- hexagonal KTaSeS (10-10) surface (P6<sub>3</sub>mc): r2SCAN+rVV10 surface energy 1.05 J/m^2
- tetragonal CaZn<sub>4</sub>Al<sub>10</sub>Te<sub>20</sub> (I-4): the study of doping limits (r2SCAN, against HSE06's band edges) E<sub>F</sub> − E<sub>V</sub> at the p-type doping limit 1.56 eV, depth of the n-type pinning level below the bottom of the conduction band 1.01 eV, lesser of the p-type doping limit above E<sub>V</sub> and the n-type doping limit below E<sub>C</sub> 1.01 eV
- Hf6Ge11 (P1), (120) surface: r2SCAN meta-GGA surface energy 1.27 J/m^2
- tetragonal Nb<sub>3</sub>Be<sub>2</sub> (P4/mbm): r2SCAN meta-GGA formation energy from the elements -0.15 eV per atom
- CoRh3 (P63/mmc): r2SCAN meta-GGA maximum atomic magnetic moment μ<sub>max</sub> 2.28 μB, net magnetization 0.85 T, modulus of the electron spin polarization P(E<sub>F</sub>) 14 %, ferromagnetic stabilization energy relative to the lowest competing magnetic order 126 meV per magnetic atom
- monoclinic YMgSiO<sub>4</sub>F (C2/c): r2SCAN+U, at the ground state's structure estimated energy separation from the Ce³⁺ 5d state to the conduction band minimum 0.90 eV
- Sc4Sn3O12 (P-1): r2SCAN meta-GGA volume per atom 11.6 Å3/atom
- tetragonal Cs<sub>2</sub>Li<sub>4</sub>SrGe<sub>24</sub>P<sub>24</sub> (100) surface (P4/m): r2SCAN+rVV10 surface energy 0.33 J/m^2
- Mg12Ni5Ti2O21 (C2): r2SCAN meta-GGA formation energy from the elements -2.54 eV per atom
- orthorhombic ZnInAsSe (Pmn2<sub>1</sub>): the study of doping limits (r2SCAN, against HSE06's band edges) E<sub>F</sub> − E<sub>V</sub> at the p-type doping limit -0.07 eV, depth of the n-type pinning level below the bottom of the conduction band -0.26 eV
- HfW2B3 (Pnma), (102) surface: r2SCAN meta-GGA electron work function 4.52 eV
- orthorhombic Sr<sub>5</sub>O<sub>4</sub>Te (Cmcm): G₀W₀@r2SCAN, before the exciton calculated G0W0 band gap without excitonic effects 3.57 eV
- rhombohedral InAs<sub>3</sub>O<sub>9</sub> (01-12) surface (R-3m): r2SCAN+rVV10 surface energy 1.20 J/m^2
- Na3(CO3)F (R-3c): r2SCAN+rVV10 volume per atom 10.9 Å3/atom
- trigonal Cr<sub>2</sub>TiO<sub>8</sub> (0001) surface (P-3m1): r2SCAN+U+rVV10 semilocal IP 8.78 eV, depth of the conduction band minimum below the vacuum level in semilocal DFT 6.86 eV
- orthorhombic Mg<sub>2</sub>Ta<sub>2</sub>Mo<sub>3</sub>N<sub>8</sub> (011) surface (Cmcm): r2SCAN meta-GGA surface energy 2.56 J/m^2